DFT results

compound  space group  case  theory  WF [eV]
In4SbTe3  I4/mmm  (100) surface, 12.3 Å film  r²SCAN+SOC  4.5